LaPbSbO<sub>6</sub> (space group P312, no. 149) (pressure: 5 GPa) was studied in MACE-MPA-0+D3(BJ) (machine-learned potential), where its volume equals 14.4 Å³ per atom. PdNiSi<sub>2</sub> (space group Pmc2<sub>1</sub>, no. 26) was studied in PBEsol, where its density of states within about 0.2 eV of the Fermi level equals 0.245 states/eV per atom. Within PET-MAD-S 1.6 (machine-learned potential), Ta<sub>2</sub>SiC (space group Immm, no. 71) is found to have a bulk modulus of 143 GPa. Sc2MoAl2Ga (space group C2/m) was studied in PBEsol, where its bulk modulus equals 113 GPa. Pb2SnGeAs4 (space group I-4) was studied in PBEsol (remark: doubtful: it relaxed to a cell whose proportions differ from the given one's by over 8%), where its energy of formation equals 0.12 eV per atom. Ti<sub>2</sub>ZnPb (space group P4/mmm, no. 123) was studied in r2SCAN, where its lowest optical phonon at the zone centre (negative if imaginary) equals 124.6 cm⁻¹. Y<sub>3</sub>LuO<sub>6</sub> (space group P3m1, no. 156) was studied in HSE06, where its computed smallest direct gap equals 5.926 eV. Within PBEsol, Si<sub>5</sub>C (space group P-6m2, no. 187) (-3% axial strain along [1-100] at fixed cross-section) (remark: without LO-TO splitting) is found to have a top optical phonon of 726 cm⁻¹. NiIn (space group P6/mmm) (on the lattice of CuIn) was studied in HSE06, where its computed band gap equals 0.00 eV. Ba<sub>2</sub>CaF<sub>6</sub> (space group Immm, no. 71) was studied in optB88-vdW, where its computed smallest direct gap equals 6.639 eV. Within RPA@r2SCAN, SrHg<sub>2</sub>Si<sub>2</sub> (space group I4/mmm, no. 139) is found to have an energy of formation of 0.01 eV per atom. Within LDA, YRuGa (space group P-62m, no. 189) is found to have a density of states within about 0.2 eV of the Fermi level of 0.759 states/eV per atom.